At the r²SCAN level, tetragonal ZrNi6Sn (space group P4/mmm, no. 123) shows a ħω_p of 2.69 eV, an RMS Fermi velocity of 3.85 ×10⁵ m/s, a ρλ of 28.2 ×10⁻¹⁶ Ω m², a minimum plasma energy ħω_p of 2.63 eV, a ħω_p (max) of 2.72 eV and a resistivity × MFP along the best axis of 26.8 ×10⁻¹⁶ Ω m².